DFT results

electron-induced dipolar dissociation of gaseous AuBr$_{3}$ into Br⁻ and rearranged AuBr$_{2}$⁺ by ωB97M-V//ωB97X-D3(BJ) (remark: not checked against measurements; a ground state's spin is unsure) => thermodynamic threshold energy at 0 K 7.51 eV
gas-phase dissociative attachment (e + Sn(NH$_{2}$)$_{4}$ → NH$_{2}$⁻ + Sn(NH$_{2}$)$_{3}$) by B2GP-PLYP-D3(BJ)//ωB97X-D3(BJ) (remark: not checked against measurements) => thermodynamic threshold energy at 0 K 2.44 eV
the gas-phase dissociative electron attachment e⁻ + HfCpCl2 → HfCpCl⁻ + Cl by CCSD(T)//ωB97X-D3(BJ) (remark: not checked against measurements) => thermodynamic threshold energy at 0 K 4.42 eV
gas-phase dissociative ionization e⁻ + GeH3(iBu) → GeH3⁺ + iBu + 2 e⁻ by B2GP-PLYP-D3(BJ)//ωB97X-D3(BJ) (remark: not checked against measurements) => thermodynamic threshold energy at 0 K 11.10 eV
gas-phase electron-impact dissociative ionization e + WI$_{6}$ → WI$_{5}$⁺ + I + 2e by B2GP-PLYP-D3(BJ)//ωB97X-D3(BJ) (remark: not checked against measurements; a ground state's spin is unsure; the neutral has a lower form) => thermodynamic threshold energy at 0 K 8.59 eV
electron-induced dipolar dissociation of gaseous WO$_{2}$F into O⁻ and WOF⁺ by PBE0-D3(BJ)//ωB97X-D3(BJ) (remark: not checked against measurements) => thermodynamic threshold energy at 0 K 14.42 eV
gas-phase dissociative electron attachment e⁻ + Ta(NtBu)(NMe2) → Ta(NtBu) + NMe2⁻ by B2GP-PLYP-D3(BJ)//ωB97X-D3(BJ) (remark: not checked against measurements) => thermodynamic threshold energy at 0 K 3.39 eV
gas-phase dissociative ionization e⁻ + ZnMe(hfac) → ZnMe⁺ + hfac + 2 e⁻, hfac: hexafluoroacetylacetonato by ωB97M-V//ωB97X-D3(BJ) (remark: not checked against measurements) => thermodynamic threshold energy at 0 K 11.71 eV
gas-phase dissociative electron attachment e⁻ + PH(NHMe)2 → P(NHMe)2 + H⁻ by B2GP-PLYP-D3(BJ)//ωB97X-D3(BJ) (remark: not checked against measurements) => thermodynamic threshold energy at 0 K 2.69 eV
the gas-phase ion-pair formation e⁻ + InMe(acac) → In(acac)⁺ + CH3⁻ + e⁻, acac: acetylacetonato by r2SCAN-D4//ωB97X-D3(BJ) (remark: not checked against measurements) => thermodynamic threshold energy at 0 K 8.70 eV
dissociative attachment process e + NSi$_{2}$H$_{6}$ → H⁻ + SiH$_{3}$NSiH$_{2}$ in the gas phase, parent molecule: disilylaminyl radical by ωB97M-V//ωB97X-D3(BJ) (remark: not checked against measurements) => thermodynamic threshold energy at 0 K 0.95 eV
the gas-phase ion-pair formation e⁻ + Co(SiH3) → Co⁺ + SiH3⁻ + e⁻ by B2GP-PLYP-D3(BJ)//ωB97X-D3(BJ) (remark: not checked against measurements) => thermodynamic threshold energy at 0 K 8.68 eV
gas-phase dissociative electron attachment e⁻ + ZnMe(OSiMe3) → ZnMe⁻ + OSiMe3 by B2GP-PLYP-D3(BJ)//ωB97X-D3(BJ) (remark: not checked against measurements) => thermodynamic threshold energy at 0 K 3.93 eV
the gas-phase dissociative ionization e⁻ + BCl2(Me-amd) → BCl(Me-amd)⁺ + Cl + 2 e⁻, Me-amd: N,N'-dimethylacetamidinato by r2SCAN-D4//ωB97X-D3(BJ) (remark: not checked against measurements) => thermodynamic threshold energy at 0 K 9.89 eV
the gas-phase dissociative electron attachment e⁻ + MnI3 → MnI2⁻ + I by ωB97M-V//ωB97X-D3(BJ) (remark: not checked against measurements; spin-contaminated) => thermodynamic threshold energy at 0 K -1.11 eV
dissociative electron ionisation of an isolated MnI(CO)₂ molecule into Mn(CO)₂⁺, atomic iodine and 2 outgoing electrons by B2GP-PLYP-D3(BJ)//ωB97X-D3(BJ) (remark: not checked against measurements; spin-contaminated) => thermodynamic threshold energy at 0 K 9.22 eV
electron-attachment-induced SH loss from gas-phase Si(SH)$_{3}$ giving Si(SH)$_{2}$⁻ by PBE0-D3(BJ)//ωB97X-D3(BJ) (remark: not checked against measurements) => thermodynamic threshold energy at 0 K 1.29 eV
SnF(NH$_{2}$)⁻ + F dissociation channel of electron attachment to an isolated SnF$_{2}$(NH$_{2}$) molecule by B2GP-PLYP-D3(BJ)//ωB97X-D3(BJ) (remark: not checked against measurements) => thermodynamic threshold energy at 0 K 2.32 eV
GeClBr$_{2}$⁻ + Br dissociation channel of electron attachment to an isolated GeClBr$_{3}$ molecule by CCSD(T)//ωB97X-D3(BJ) (remark: not checked against measurements) => thermodynamic threshold energy at 0 K -0.73 eV
electron-attachment-induced OH loss from gas-phase SeO$_{2}$(OH)$_{2}$ giving SeO$_{2}$(OH)⁻ by PBE0-D3(BJ)//ωB97X-D3(BJ) (remark: not checked against measurements) => thermodynamic threshold energy at 0 K -1.05 eV
gas-phase electron-impact dissociative ionization e + SeO$_{2}$F$_{2}$ → SeOF$_{2}$⁺ + O + 2e by PBE0-D3(BJ)//ωB97X-D3(BJ) (remark: not checked against measurements) => thermodynamic threshold energy at 0 K 13.84 eV
gas-phase dissociative ionization e⁻ + AlMe(OSiH3) → AlMe + SiH3O⁺ (rearranged) + 2 e⁻ by ωB97M-V//ωB97X-D3(BJ) (remark: not checked against measurements) => thermodynamic threshold energy at 0 K 10.23 eV
gas-phase dissociative electron attachment e⁻ + VO(OiPr) → VO + OiPr⁻ by CCSD(T)//ωB97X-D3(BJ) (remark: not checked against measurements; some of this molecule's thresholds have a large triples correction) => thermodynamic threshold energy at 0 K 2.39 eV
gas-phase dissociative electron attachment e⁻ + HCOOMe → O2CH + CH3⁻, parent molecule: methyl formate by r2SCAN-D4//ωB97X-D3(BJ) (remark: not checked against measurements) => thermodynamic threshold energy at 0 K 3.48 eV
gas-phase ion-pair formation e⁻ + Mo(iPr)Cl5 → MoCl5⁻ + iPr⁺ + e⁻ by PBE0-D3(BJ)//ωB97X-D3(BJ) (remark: not checked against measurements) => thermodynamic threshold energy at 0 K 3.70 eV
the gas-phase dissociative ionization e⁻ + TiCl(NH2)3 → TiCl(NH2)2 + NH2⁺ + 2 e⁻ by PBE0-D3(BJ)//ωB97X-D3(BJ) (remark: not checked against measurements) => thermodynamic threshold energy at 0 K 14.55 eV
the gas-phase dissociative electron attachment e⁻ + SiH2Et2 → SiHEt2 + H⁻ by ωB97M-V//ωB97X-D3(BJ) (remark: not checked against measurements) => thermodynamic threshold energy at 0 K 3.24 eV
the gas-phase dissociative electron attachment e⁻ + RhBr(CO)2 → Rh(CO)2 + Br⁻ by PBE0-D3(BJ)//ωB97X-D3(BJ) (remark: not checked against measurements) => thermodynamic threshold energy at 0 K -0.07 eV
the gas-phase dissociative ionization e⁻ + CH2I → CH2⁺ + I + 2 e⁻ by B2GP-PLYP-D3(BJ)//ωB97X-D3(BJ) (remark: not checked against measurements) => thermodynamic threshold energy at 0 K 12.99 eV
the gas-phase dissociative electron attachment e⁻ + SiCpCl2 → SiCl2⁻ + Cp by CCSD(T)//ωB97X-D3(BJ) (remark: not checked against measurements) => thermodynamic threshold energy at 0 K 0.14 eV
the gas-phase dissociative electron attachment e⁻ + ReOF3 → ReOF2 + F⁻ by B2GP-PLYP-D3(BJ)//ωB97X-D3(BJ) (remark: not checked against measurements) => thermodynamic threshold energy at 0 K 0.68 eV
gas-phase dissociative ionization e⁻ + PdMe2 → PdMe⁺ + CH3 + 2 e⁻ by B2GP-PLYP-D3(BJ)//ωB97X-D3(BJ) (remark: not checked against measurements) => thermodynamic threshold energy at 0 K 10.12 eV